Calculated properties

| compound | space group | theory | remark | formation energy referenced to the Immm phases of Ca2MgSe3 and Sr2MgSe3 [meV/atom] |
|---|---|---|---|---|
| monoclinic Sr3CaMg2Se6 | C2, monoclinic | PBEsol | doubtful: the cell and its end members may not have kept one structure | 4.300 |